Computed values

compound, space group, case, functional, remark, N(E) within ~0.4 eV of EF [states/eV per atom]
Nb2CAs MAX phase, P63/mmc, "neutral C vacancy, 32-atom cell", vdW-DF-cx, -, 0.362
BaGa₅, P6/mmm, -, LDA, doubtful, 0.426
rutile-type iridium oxide, -, "substitutional Bi on the Ir site, 1 out of 8", PBE, -, 0.498
cubic Laves phase HfV₂, -, "neutral Hf antisite on the vanadium site, 24 atoms per supercell", r2SCAN, -, 1.807
ordered Sn₀.₂₅Si₀.₇₅, P-6m2, "neutral Sn vacancy, 32 atoms per supercell", LDA, -, 0.167
LaCuGa3, I4mm, -, PBEsol, -, 0.315
Ti₄Co₇Ge₆, Im-3m, -, PBEsol, "doubtful: the average over energy may be far from the value at the Fermi level itself, and can even change the other way", 0.615
Ni2PAs, C2/m, "neutral As vacancy, 32-atom cell", r2SCAN, -, 0.461